## La3Y (space group C2/m)
DFT (r2SCAN) results
nearest neighbours (La–La): 3.67 Å
nearest neighbours (La–Y): 3.70 Å

## ordered InTe0.75Se0.25 (space group No. 31)
r²SCAN+rVV10 results
nearest neighbours (In–Se): 2.59 Å
nearest neighbours (In–Te): 2.78 Å